Computed values

Crystal  Space group  Case  Method  Remark  Result
CdIn2GeSb3As  Cm  -  DFT-PBEsol  -  mean distance from As to its 4 nearest neighbours 2.607 Å; mean distance from Sb to its 4 nearest neighbours 2.769 Å
CoAsO4  C2/m  at 6 GPa  MACE-MPA-0+D3(BJ) (machine-learned potential)  -  lowest optical phonon at the zone centre (negative if imaginary) 196.3 cm⁻¹
ZnInGaSe4  I-4  -  BEEF-vdW  without LO-TO splitting  highest zone-center phonon 242 cm-1
SrSn2Sb2  R-3m  on the lattice of SrAl2Sb2  DFT-HSE06  -  calculated band gap 0.0 eV
MgZn2O3  P3m1  +2% biaxial strain in the (0001) plane  DFT (LDA)  -  volume 12 Å³/atom
Zr2Pt2PbSi  R3m  -  DFT-PBEsol  without LO-TO splitting  highest zone-center phonon 286 cm-1
YCu2GeSi  I4mm  -  AM05  -  bulk modulus 125 GPa
ZnSnCl6  R-3  -  SevenNet-l3i5 (machine-learned potential)  -  lowest optical phonon at the zone centre (negative if imaginary) 42.65 cm⁻¹